DFT results

W2Se5O (I4/mmm) by DFT-HSE06 (remark: doubtful: the cell and its end members may not have kept one structure) => WO3–WSe3 mixing energy (Pm-3m endmembers as reference) 67.89 meV/atom